## YFe$_{3}$Ge$_{2}$ (P6/mmm, #191)
DFT-r2SCAN results
density: 7.20 g/cm³
cohesive energy: 4.61 eV/atom
states at Fermi level: 0.262 per eV per atom